Computed values

r²SCAN gives a (11-1)-oriented surface of Zn2Li3SbO6 [C2/m, monoclinic] a surface energy of 0.9 J/m2.
r²SCAN+rVV10 predicts that Cu3PS4 [Pmn21] has an energy of formation of -0.4 eV/atom.
the Bethe-Salpeter equation for an X-ray absorption spectrum (on r²SCAN's bands) predicts that MoLa6O12 [R-3, rhombohedral] (remark: at one of O's 2 sites) has a cross-section at the first peak of the O K edge by the Bethe-Salpeter equation of 1.79 Mb.
r²SCAN predicts that IrZrPr [Pnma, orthorhombic] has a density of 9.85 g/cm³, an energy above competing phases of 24 meV/atom and a states at Fermi level of 0.71 per eV per atom.